r²SCAN+rVV10 run on InGaZnO4 (amorphous, initially bare) after HBr adsorption to a surface coverage of 7.7 per square nanometer, surface area of 1.16 nm² per cell (remark: a rebuilt layer, which a real surface needn't reach; from a provisional projection; one patch of a glass that a learned potential made) finished: mean ICOHP of the intact back bonds to Ga, In, Zn before the modification (surface O bonded to 1 H of the added atoms) = -4.97 eV, mean ICOHP of the intact back bonds to Ga, In, Zn after the modification (surface O bonded to 1 H of the added atoms) = -3.92 eV